RPBE//r²SCAN+rVV10 gives the etch step Cl2(g) → Cl (held as an anion, near the surface but with no covalent bond to it) + Cl (on a further Si and a further Si), with the surface's Si-Si parted (the first reaction of Cl2 near the Si-Si back bond of (*Si)2SiCl2; once the site has reacted with 1 HCl) on Si(100)-(2×1) surface with every surface dimer terminated by one H per atom (1.18 nm² slab cell) (remark: not checked against measurements) an E_ads of the reactant prior to reaction (more negative = stronger binding) of 0.15 eV and a reaction energy relative to the separated reactants of -0.25 eV.